Computed values

reaction Ru(Me-amd)2(CO)2* → Ru(Me-amd)(CO)2* + Me-amd* on Ru(10-15) precovered with 11.8 H per nm², 1.69 nm² cell, Me-amd: N,N'-dimethylacetamidinate | rev-vdW-DF2 (remark: the barrier may be far too high, as the path may not begin at the reactant's lowest pose; the saddle has no imaginary mode on a rigid slab) | d(Ru–N) at the transition state for the bond being cleaved: 2.34 Å | net Bader charge of the adsorbate at the transition state: -0.91 e | ZPE correction to the forward barrier: 0.00 eV
PH3 adsorbed on the α-quartz SiO2(0001) surface bearing 9.7 F atoms per nm², undissociated, 0.70 molecules/nm² | r2SCAN+rVV10 | minimum non-bonding separation of adsorbate P from surface F: 3.19 Å | largest Δd(P-H) on adsorption: -0.002 Å
amorphous phase of In-Ga-Zn-O with 4:1:1 cation stoichiometry, Ga atom (bonded to 4 O; 2.72 Å from the defect) at interstitial H (charge +1; as a hydroxyl; nearest metals Ga at 2.7 Å, Ga at 2.7 Å, In at 2.8 Å, In at 2.8 Å and In at 3.0 Å) | r2SCAN (remark: such values missed their lab check; a learned potential made the glass) | ⁷¹Ga QCC (C_Q): 16.1 MHz | η (EFG): 0.58
β-Ga2O3 in C2/m, Fe on Ga's site next to Ge on Ga's site, charge +1, spin 5/2, on the Ga site with 4 O at a mean 1.84 Å and the Ga site with 6 O at a mean 2.00 Å, about C1 symmetry, nucleus: O with 2 Ga at 1.84 to 1.93 Å and 1 Fe at 1.95 Å, 1.95 Å from the atom with the most spin | DD-PBE0 on HSE06 geometries | a_iso(¹⁷O): -13.1 MHz | anisotropic ¹⁷O hyperfine coupling constant b (A∥ = a + 2b): -2.40 MHz | ¹⁷O quadrupolar coupling constant C_Q: 4.67 MHz | spin density integrated over the atom's Voronoi cell: 0.133 electrons
a perfect crystal of bcc Mo, pulled normal to (332) at 0 K with the lateral lattice held and no shear, in its smallest cell, which allows no slip | r2SCAN (remark: not checked against measurements) | theoretical tensile strength (peak normal stress): 45.8 GPa
4-layer GaSe in the AbbA-BaaB-AbbA-BaaB stacking order, atomic planes listed from the bottom, A/B/C for anions and a/b/c for cations | optB86b-vdW (remark: not checked against measurements) | E_v vs. top-surface vacuum level: -5.421 eV | conduction band edge with respect to the vacuum level above the slab: -4.283 eV
2H-WS2 in P63/mmc, Ti on W's site, net spin 0 μB at charge 0 and 1 μB at charge -1 | HSE06 (remark: from an extrapolated curve; such barriers missed their lab check, and real ones can be far lower) | classical barrier to hole trapping by the defect in charge state -1, from configuration-coordinate curves: 0.88 eV
α-Ga2O3 (R-3c) with Zr on 6.25% of the Ga sites (2.6×10²¹ cm⁻³), periodic array of neutral dopants, at the undoped r2SCAN lattice, no spin-orbit coupling | HSE06 on r2SCAN geometries (remark: this method missed its lab check) | Drude effective mass in the c direction of the dopant-free host with the same number of electrons in rigid bands: 0.538 m₀ | in-plane (⊥ c) electron optical mass for the rigid-band host at equal carrier concentration: 0.501 m₀
wurtzite GaN in P63mc, Cd on Ga's site, charge -1 | HSE06 (partly with r2SCAN force constants) + T-matrix (remark: not checked against measurements; the defect's scattering is probably a little low; a charged defect's resonance can depend on the cell's size) | f_res,min from the phonon scattering phase shifts, sharp or broad resonance: 3.4 THz
reactant complex of the gas-phase oxidative addition Ir(hfac)(CO) + CH3OH → IrH(CH3O)(hfac)(CO), singlet; hfac: hexafluoroacetylacetonate | ωB97M-V//ωB97X-D3(BJ) (remark: not checked against measurements) | enthalpy minus the summed enthalpies of the isolated reactants, all at 298 K: -152.2 kJ mol⁻¹
F-covered Au(111) at a coverage of 3.4 F atoms/nm², starting from the clean surface, reaction HF(g) → F(surface) + 1/2 H2(g), 0.87 nm² slab cell | r2SCAN+rVV10 (remark: this method missed its lab check) | integral reaction energy at this coverage, averaged from zero coverage: 0.83 eV
orthorhombic MoO3, bromine replacing oxygen, Wyckoff position 4c, coordinated by 1 Mo at an average distance of 1.67 Å | DD-RSH-CAM (remark: this charge state isn't settled) | nearest-neighbour Br–Mo distance, charge state -4: 2.36 Å | Δr(Br) from the lattice site, q = -4: 0.31 Å
the aqueous equilibrium [Cr(C4H4O6)(H2O)4]⁺ ⇌ [Cr(C4H3O6)(H2O)3] + H2O + H⁺, ligand, in any protonation state: L-tartrate | ωB97M-V/C-PCM//B3LYP-D4 with no outer waters and a literature proton hydration energy (remark: the same calculation in ωB97M-V/SMD missed its lab check) | pKa (25 °C): -4.3
W in Im-3m, ordered alloy with Ta on 1 of 16 W sites, W15Ta cell in Pm-3m, no net charge | r2SCAN (remark: good to about 1 Å³) | (V_alloy − V_host) per Ta atom: 1.7 Å³
the gas-phase abstraction Rh(Me-amd)(CO)2 + CH3 → Rh(CH3NC(CH2)NCH3)(CO)2 + CH4, Me-amd: N,N'-dimethylacetamidinate | r2SCAN-D4//ωB97X-D3(BJ) (remark: the same calculation in ωB97M-V missed its lab check on activation energies) | Δ‡H at 298 K (doublet PES, referenced to separated reactants): 22.5 kJ mol⁻¹
rutile SnO2 in P42/mnm, N on O's site next to Zn on Sn's site, charge +2, spin 1/2, about C1 symmetry, nucleus: Sn with 6 O at 2.03 to 2.21 Å, 3.06 Å from the atom with the most spin | PBEsol on HSE06 geometries | spin density integrated over the atom's Voronoi cell: 0.012 electrons
near-interface N_O in an a-Al2O3/a-InGaZnO4 stack, 1.4 Å into the amorphous Al2O3 from interface 2, at a site bonded to 3 Al, Fermi level at the VBM of amorphous InGaZnO4, against N2 molecules and O2 molecules | HISS (remark: one site in one model; includes a wider rearrangement of the stack; not converged with the cell's size; not checked against measurements) | formation energy for a defect charge of +3: 0.41 eV
an extra Rh atom in borophosphosilicate glass with three B and two P to 14 Si, charge 0, mean over cells' lowest sites | DD-PBE0 on r2SCAN geometries (remark: not checked against measurements; the glass is a bond-switching model) | solution energy referenced to the isolated Rh atom: -0.91 eV
the gas-phase ion-pair formation e⁻ + Zr(OMe)4(NHMe2) → Zr(OMe)3(NHMe2)⁺ + OCH3⁻ + e⁻ | ωB97M-V//ωB97X-D3(BJ) (remark: not checked against measurements) | thermodynamic threshold (T = 0 K): 7.50 eV
(V_S + 2F) defect near the interface of amorphous HfO2 with a WS2 monolayer, at a depth of 1.5 Å in single-layer WS2 from interface 1 | HISS (remark: one site in one model; includes a wider rearrangement of the stack; not checked against measurements) | passivation ΔE referenced to molecular F2, midgap Fermi level of single-layer WS2, negative if exothermic: -5.74 eV | passivation reaction energy (negative if exothermic) from 2 HF, releasing H2 (Fermi level at mid-gap of monolayer WS2): 0.34 eV
amorphous Ga-Zn-O with Ga:Zn = 1:5, H atom (neighbours Zn at 1.68 Å (which has 3 O), Zn at 1.74 Å (3 O); nearest O at 2.58 and 2.63 Å) at an O vacancy with one H 2.1 Å away (charge -1; as H on metal; the missing O was bonded to 1 Ga and 2 Zn; the metals nearest to the vacant site are Ga at 1.4 Å, Zn at 1.7 Å, Zn at 1.7 Å, Zn at 2.9 Å and Ga at 3.2 Å) | LAK on r2SCAN geometries (remark: such values missed their lab check, which had only other elements; a learned potential made the glass; metals trap two of the electrons, and in HSE06 such forms are almost never as stable as charge +1) | nuclear quadrupole coupling constant C_Q of ²H: 0.054 MHz | η (EFG): 0.47
a shorted capacitor of polar (Pca21) Hf0.5Zr0.5O2 (111) between Rh(111) electrodes, 6 cation planes thick, ordered alloy, fcc Rh strained to fit the film, abrupt single-domain model, polarization counted from cubic fluorite, with 1/2 F added for each outermost cation at its top interface, polarized away from the top interface | r2SCAN+rVV10 (remark: not checked against measurements) | Δ(E_CBM − E_F) at the top interface relative to the stoichiometric termination: 0.05 eV
GaAs, chromium replacing gallium, neutral charge state, spin moment 3 μ_B, defect density 1×10²⁰ cm⁻³, within the RTA at 300 K | r2SCAN + T-matrix and Boltzmann transport (remark: this method missed its lab check; leaves out scattering by the defect's spin or reorientation; rough, as its electronic state depends on the k-points) | frequency below which phonons carry 50% of the heat: 2.6 THz | phonon MFP Λ at κ_cum/κ_L = 50%: 43 nm
MgO, rhenium replacing magnesium, overall spin moment 2 μB when the defect charge is +1, 1 μB when it is 0 | DD-r2SCAN (remark: the carrier changes its orbital on the way; such barriers missed their lab check, and real ones can be far lower) | ΔE_b for e⁻ capture (Marcus), initial charge state +1: 0.48 eV